MoB2O6 (P1) (compare: mixture) was studied in DFT (LDA), where its volume V calculated within the local density approximation (LDA) equals 11.72 Å³/atom and its E$_{f}$ (LDA) equals -2.414 eV atom⁻¹. an α-cesium hydrogen fluoride(101) slab (I4/mcm, tetragonal) was studied in DFT-r2SCAN, where its surface energy σ equals 0.23 J/m^2. Within DFT-r2SCAN, orthorhombic ZnTa$_{2}$O$_{5}$ (Cmmm, orthorhombic) is found to have a magnetic moment of 0.00 μB per atom. Within HSEsol, monoclinic Li$_{4}$HgS$_{3}$ (Cc, monoclinic) is found to have a theoretical minimum direct energy gap of 2.99 eV, a ρ$_{calc}$ of 3.55 g/cc and a signed distance to the hull of all other phases (positive above) of 76 meV/atom.